{"formula": "monoclinic HfO2", "sg": "P2_1/c", "case": "Pb incorporated on the Hf sublattice (Pb_Hf), charge +1, spin 1/2, about C1 symmetry, nucleus: Hf with 7 O at 2.04 to 2.21 Å, 2.14 Å from the atom with the most spin", "xc": "HSE06 hybrid DFT", "spin-up minus spin-down electron count in the atom's Voronoi cell [electrons]": -0.014, "site-projected net spin of s character (PAW sphere) [electrons]": -0.001, "p contribution to the site's PAW-sphere spin magnetisation [electrons]": -0.001, "Nd↑ − Nd↓ in the atom's PAW sphere [electrons]": -0.015}